[revPBE] monoclinic Al₃GaO₆ (Cm) (remark: doubtful: it includes the strain energy of another functional's geometry): energy of mixing ΔE_mix (reference states: Al₂O₃ and Ga₂O₃, both in space group C2/m) = 19.53 meV atom⁻¹
[revPBE] monoclinic AlGa₃O₆ (Cm) (remark: doubtful: it includes the strain energy of another functional's geometry): energy of mixing ΔE_mix (reference states: Al₂O₃ and Ga₂O₃, both in space group C2/m) = 14.61 meV atom⁻¹